Calculated properties

| crystal | symmetry | method | remark | energy of mixing from Zn2SeTe and Zn2STe in the P3m1 structure [meV/atom] |
|---|---|---|---|---|
| Zn6Se2STe3 | P31m | vdW-DF-cx | doubtful: it includes the strain energy of another functional's geometry | -1.556 |